Computed values

| formula | symmetry | system | method | volume [Å³ per atom] |
|---|---|---|---|---|
| CoNi2CuSn4 | P3m1 | - | PET-OMat-S (machine-learned potential) | 17.8 |
| In4PSb3 | R3m | - | PET-OMat-S (machine-learned potential) | 33.9 |
| BaCuZnAl | R3m | - | SevenNet-0 (machine-learned potential) | 24.4 |
| LiOsP2O6 | R3m | - | PBEsol | 13.3 |
| Au2Sn | Fm-3m | - | PBEsol | 21.7 |
| YUO4 | P4/mmm | - | r2SCAN | 12.6 |
| Cd3WN4 | I-42m | - | r2SCAN | 15.2 |
| XeC2O4F2 | C2/m | -4.5% (100) biaxial strain | rVV10 | 16.2 |
| MnFeCo2Ni4 | Pmm2 | - | SevenNet-0 (machine-learned potential) | 11.2 |
| In4PAsSb2 | C2 | - | PET-OMAD-S (machine-learned potential) | 30.4 |
| Ge2H6O2Te | Cmcm | - | HSE06+D3 | 14.9 |
| AlAgF6 | R-3 | - | PBEsol | 12.0 |